Calculated properties

(101) tetragonal SrNi<sub>2</sub>Ge<sub>2</sub> surface in I4/mmm, tetragonal, 15.3 Å film by r2SCAN meta-GGA → DOS near E<sub>F</sub> (about ±0.2 eV) 0.510 states/eV per atom
ScRhPtIn, (100) film, about 11 Å thick by HSE06 hybrid DFT → DOS near E<sub>F</sub> (about ±0.2 eV) 0.304 states/eV per atom